Computed values

When HfNi5 (Cmmm, No. 65) is calculated with r2SCAN meta-GGA, the density ρ is 10.98 g/cm³, the average nearest-neighbor distance is 2.490 Å, the a-axis lattice constant is 3.647 Å, the cell length b is 10.71 Å, the lattice parameter c is 3.654 Å and the average nearest-neighbor distance at the 12-coordinate Ni site is 2.556 Å. When KAgPo (P4/nmm, No. 129) is calculated with SOGGA, the cell volume per atom is 31.0 Å³ per atom.